{"formula": "W-Ag-Cu compound WAg2Cu", "sg": "I4/mmm", "xc": "vdW-DF2", "remark": "doubtful: it includes the strain energy of another functional's geometry", "formation energy per atom [eV/atom]": 0.9}
{"formula": "K2Li2ZrSe4", "sg": "C2/m", "xc": "PET-OMat-S (machine-learned potential)", "formation energy per atom [eV/atom]": -1.3}
{"formula": "Mg-La-Al compound MgLa2Al7", "sg": "P-4m2", "xc": "PBEsol", "formation energy per atom [eV/atom]": -0.3}
{"formula": "AlMo5", "sg": "Cmmm", "xc": "PET-OMat-S (machine-learned potential)", "formation energy per atom [eV/atom]": -0.1}